DFT results

formula, space group, system, theory, remark, result
transition state of the gas-phase insertion Pt(CH3)3Cp + SiHCl → Pt(SiHClCH3)(CH3)2Cp, -, via the spin-singlet route, ωB97X-D3(BJ), -, abs(ν_imag) 180 cm-1; Hirshfeld fragment charge (first reactant) 0.15 e
"amorphous mixed oxide of indium, gallium and zinc in the atomic proportions 1:1:2", -, "O atom (bonded to 3 In and 1 Zn; 2.83 Å from the defect) at an O vacancy (charge +2; the missing O was bonded to 2 In and 2 Zn; nearest metals Zn at 2.3 Å, In at 2.3 Å, In at 2.3 Å, Zn at 2.8 Å and Zn at 3.2 Å)", DFT-r2SCAN, such values missed their lab check; a learned potential made the glass, ¹⁷O quadrupole coupling constant (C_Q) 1.95 MHz; EFG tensor asymmetry 0.48
F⁻-induced W–O bond scission in the WO3 model cluster WO2(OH)-OWO2OH in water, -, "1 M etchant, 2 more waters treated explicitly, bond from the metal to the incoming group forms first", r2SCAN-D4/SMD//B3LYP-D4, "this method missed its lab check; includes the metal's uptake of water; the metal may hold too few waters; forms with a further bridge, which can be much lower, were left out", "G(reactant complex) − G(separated reactants) at 25 °C -70.7 kJ/mol; ΔG of TS1 for W-F bond formation at 25 °C with respect to the separate reactants -58.2 kJ/mol; ΔG(INT) relative to isolated reactants (bond unbroken, new metal-bound group other than H₂O, T = 25 °C) -94.4 kJ/mol; ΔG(separated reactants → TS2) for W–O bond cleavage with transfer of hydrogen at 25 °C -65.5 kJ/mol; Gibbs free energy change from the separated reactants to the product complex at 25 °C -77.3 kJ/mol"
wurtzite gallium mononitride, "P6_3mc, No. 186", "Ca atom occupying a Ga lattice site adjacent to a Fe atom occupying a Ga lattice site, charge -1, spin 5/2, about Cs symmetry, nucleus: Ga with 4 N at 1.94 to 1.95 Å, 3.15 Å from the atom with the most spin, mean of 2 alike", DFT-HSE06, -, nuclear quadrupole coupling constant (NQCC) of gallium-69 -1.51 MHz; asymmetry parameter of the electric-field-gradient (EFG) tensor 0.54; net unpaired spin inside the atomic Voronoi polyhedron 0.008 electrons; atomic s spin population ρ_s (PAW sphere) 0.002 electrons; N_p↑ − N_p↓ in the atom's PAW sphere 0.004 electrons; N_d↑ − N_d↓ in the atom's PAW sphere 0.003 electrons
the product complex of the gas-phase protolysis CrO2Cl2 + N2H4 → CrO2(NH2NH)Cl + HCl, -, singlet, ωB97X-D3(BJ), spin-contaminated, "S_rel (298 K, 1 bar, separated reactants as zero) -127.7 J/(mol K); Hirshfeld fragment charge (first reactant) -0.46 e; magnitude of the net spin population on the first reactant's atoms 0.86"
monoclinic hafnium(IV) oxide, -, "La atom occupying a Hf lattice site adjacent to an interstitial Cu atom, charge +1, spin 1/2, about C1 symmetry, nucleus: Cu with 4 O at 1.91 to 1.92 Å and 2 Hf at 2.56 Å, part of the defect and with the most spin", DD-PBE0 on HSE06 geometries, -, net unpaired spin inside the atomic Voronoi polyhedron 0.618 electrons
amorphous In2O3, -, "In atom (neighbours O at 2.12, 2.18, 2.29, 2.31 and 2.63 Å; H at 1.72 Å; nearest metal In at 3.38 Å; 1.72 Å from the defect) at interstitial H (charge -1; as H on metal; nearest metals In at 1.7 Å, In at 3.1 Å, In at 3.1 Å, In at 3.2 Å and In at 3.5 Å)", HSE06 on r2SCAN geometries, "such values missed their lab check, which had only other elements; a learned potential made the glass; usually not the lowest form at this charge; includes a lasting rearrangement of the glass", ¹¹⁵In nuclear quadrupole coupling constant (C_Q) -505 MHz; EFG tensor asymmetry 0.47
H-occupied O vacancy in amorphous In-Si oxide with In:Si = 5:1, -, -, HSE06 (relaxed in HSE06), "a learned potential made the glass; not checked against measurements; leaves out levels buried in the valence band; some of its traps are shallow in r2SCAN, and may ionise in a larger cell", "σ of the occupied KS defect level over sites, charge -1 0.25 eV"
"amorphous mixed oxide of indium, gallium and zinc in the atomic proportions 1:4:1", -, "Ga atom (bonded to 6 O; 3.02 Å from the defect) at interstitial H (charge +1; as a hydroxyl; nearest metals Ga at 2.3 Å, Ga at 2.4 Å, Ga at 2.7 Å, Ga at 3.0 Å and Ga at 3.0 Å)", HSE06 on r2SCAN geometries, such values missed their lab check; a learned potential made the glass, ⁷¹Ga quadrupolar coupling constant C_Q -25.9 MHz
amorphous In-Ga-Zn oxide (In:Ga:Zn = 1:1:4), -, "O atom (bonded to 1 Ga and 3 Zn; 2.96 Å from the defect) at an O vacancy with one H 4.2 Å away (charge -1; as H on metal; the missing O was bonded to 1 In and 3 Zn; the metals nearest to the vacant site are Ga at 1.5 Å, In at 1.8 Å, Zn at 2.5 Å, Zn at 2.6 Å and Zn at 3.3 Å)", DFT-r2SCAN, "such values missed their lab check; a learned potential made the glass; metals trap two of the electrons, and in HSE06 such forms are almost never as stable as charge +1; the sign means little, as η is near 1", ¹⁷O quadrupole coupling constant (C_Q) -3.02 MHz; EFG tensor asymmetry 0.99
periclase (magnesium monoxide), -, "N atom occupying an O lattice site adjacent to a Na atom occupying a Mg lattice site, most favourable atomic arrangement for each defect charge", DFT-HSE06, the supercell may bias an open shell's anisotropy; not checked against measurements, "lowest principal value of the elastic dipole tensor for q = -1, E_F = E_VBM (positive = expansive) 8.7 eV; P_2 (principal elastic dipole components ordered P_1 ≤ P_2 ≤ P_3, positive = expansive), q = -1, E_F = E_VBM 9.1 eV; maximum eigenvalue of the elastic dipole tensor P_ij for q = -1 and E_F = E_VBM (positive = expansive) 9.1 eV"
adsorbed S on the (100) surface of ferromagnetic Ni, -, "1.8 S atoms per nm², energetically preferred site", rev-vdW-DF2, this method missed its lab check on pure metals, E_ads(S) vs. H2S(g) − H2(g) (exothermic if < 0) -2.81 eV
reaction Co(iPr-dad)2* → Co(CH3CH(CH3)NCHCNCH(CH3)CH3)(iPr-dad)* + H* on Si-terminated CoSi2(111) precovered with 2.0 N(CH3)2 per nm², -, "1.49 nm² cell, iPr-dad: 1,4-diisopropyl-1,4-diazabutadiene", r2SCAN+rVV10//rev-vdW-DF2, "the same calculation in rev-vdW-DF2 missed its lab check on clean surfaces' barriers; the barrier may be too high, as the path starts above the reactants' lowest state; any barrier to entering the layer is left out", energy of the activated complex relative to the reactant in the gas phase -0.17 eV
"CuSbP2Se6 monolayer, CuInP2S6 structure type", -, "uniform polarization reversal at fixed lattice, starting with the dipole pointing up, s is the path length over all atoms", r2SCAN+rVV10, not checked against measurements, "vacuum-to-vacuum electrostatic potential step (top minus bottom, s = 0.28 Å) 0.28 V; vacuum-to-vacuum electrostatic potential step (top minus bottom, s = 0.63 Å) 0.24 V; vacuum-to-vacuum electrostatic potential step (top minus bottom, s = 1.06 Å) 0.16 V; vacuum-to-vacuum electrostatic potential step (top minus bottom, s = 1.36 Å) 0.10 V; vacuum-to-vacuum electrostatic potential step (top minus bottom, s = 1.83 Å) 0.06 V; vacuum-to-vacuum electrostatic potential step (top minus bottom, s = 2.21 Å) 0.00 V"
zinc-blende GaP, F-43m, "Li on Ga's site, charge -1, spin 1/2, about C3v symmetry, nucleus: Ga with 4 P at 2.33 to 2.38 Å, 6.01 Å from the atom with the most spin, mean of 3 alike", r2SCAN on HSE06 geometries, "rough, as it's sensitive to the k-mesh; the isotropic part lacks core polarization; in a test radical the isotropic part was over 25% off the all-electron value", A_iso(⁶⁹Ga) 2.56 MHz; ⁶⁹Ga anisotropic hyperfine parameter b (A∥ = a + 2b) 3.87 MHz
H-terminated 4H-SiC(0001) (one H per top Si) with 12.2 H per nm² replaced by Cl, -, 0.98 nm² slab cell, r2SCAN+rVV10, "a rebuilt layer, which a real surface needn't reach; from a provisional projection; on the hexagonally stacked one of this polytype's two terraces", "initial-state average ICOHP of the back bonds to C left unbroken, for surface Si that gains 1 added Cl neighbours -7.02 eV; post-modification mean ICOHP of surviving back bonds to C at surface Si bonded to 1 added Cl -7.03 eV"
beta-trisilicon tetranitride, -, "interstitial H atom adjacent to an interstitial H atom, μ_tot(q = +2) = 0 μB, μ_tot(q = +1) = 1 μB", DFT-r2SCAN, one charge is never the lowest (negative U); the pair isn't bound at some charges; this method missed its lab check, (+2/+1) defect level above the top of the valence band 3.12 eV; (+2/+1) defect level below the bottom of the conduction band 1.87 eV
Q³ α-cristobalite SiO2(101) surface (4.9 SiOH nm⁻²), -, "band of the twist of CH2 bonded to two C (mixed with the rock of CH3 bonded to C; one mode per cell) at the reacting site before the step O-Ru(EtCp)* + N2H4 → O-Ru(NHNH2)* + EtCpH (earlier: Ru(EtCp)(dmpd) binds at O-H and loses dmpd as Hdmpd; dmpd = 2,4-dimethylpentadienyl), 1.6 nm² per periodic cell", DFT-PBEsol, such values missed their lab check in r2SCAN+rVV10; another conformer than in r2SCAN+rVV10, harmonic wavenumber 1228 cm-1
indium gallium zinc oxide (InGaZnO4), -, "O recoil, Ga/Zn-ordered layered cell with b shortest and c longest, coordinated by 2 Ga and 2 Zn, 182-atom cell, 0 K, kick direction [0.54 1 0.46], 52° off the closest bond direction, missing the In atom 4.6 Å downrange by 1.1 Å, one MD trajectory at 14.3 eV recoil energy", PBEsol on r2SCAN geometries, "not checked against measurements; may be off, as a trajectory didn't conserve energy well; may depend on the k-points and the cell's size", max. PE over trajectory frames (perfect lattice taken as zero) 9.80 eV
alpha-Al2O3, R-3c, "Ga on Al's site next to N on O's site, charge +2, spin 1/2, about C1 symmetry, nucleus: Al with 5 O at 1.84 to 1.96 Å and 1 N at 2.10 Å, 2.1 Å from the atom with the most spin", r2SCAN on HSE06 geometries, the isotropic part lacks core polarization, a_iso(²⁷Al) -15.7 MHz; ²⁷Al anisotropic hyperfine constant b (A∥ = a + 2b) 2.05 MHz
a-In-Zn-O (cation ratio In:Zn = 1:2), -, "O atom (bonded to 1 In and 3 Zn; 3.37 Å from the defect) at an O vacancy holding two H (charge 0; as two H on metals; the missing O was bonded to 2 In and 2 Zn; nearest metals In at 2.1 Å, Zn at 2.2 Å, Zn at 2.4 Å, In at 2.8 Å and Zn at 3.0 Å)", LAK on r2SCAN geometries, such values missed their lab check; a learned potential made the glass; includes a lasting rearrangement of the glass, ¹⁷O quadrupole coupling constant (C_Q) 3.10 MHz
glassy Y2O3, -, "reaction Y-O + H2 → Y-H + H-O of one molecule with one Y-O bond, single 2.32 Å bond picked for low TS energy, attacked Y 6-fold coordinated by O, leaving O 3-fold coordinated by Y with its other bonds at 96° and 131° to this one", r2SCAN+rVV10, this method missed its lab check on reaction energies; a learned potential made the glass; other bonds change too; the search is unsure in glasses with a metal, Gibbs free energy of reaction at 25 °C with each gas at 1 bar 0.62 eV; Gibbs free energy of reaction at 400 °C with each gas at 1 bar 1.13 eV; Gibbs free energy of reaction at 900 °C with each gas at 1 bar 1.82 eV
intermediate formed when Sn(C2H5)Cl undergoes gas-phase ligand exchange with Zn(C2H5)2 to yield Sn(C2H5)2 and Zn(C2H5)Cl, -, "singlet spin state, has both the bonds the reaction breaks and those it forms, lies off the path", ωB97X-D3(BJ), -, Zn–Cl distance (bond formed in the reaction) 2.31 angstrom; Zn-Cl MBO (bond formed on reaction) 0.63
Ru diffusion along the Σ7 (321)[-111] symmetric tilt grain boundary in fcc Ir, -, -, RPBE, the same calculation in r2SCAN missed its lab check, sum of migration energy along [-111] and any defect formation energy 2.70 eV; sum of migration energy along [1-45] and any defect formation energy 2.73 eV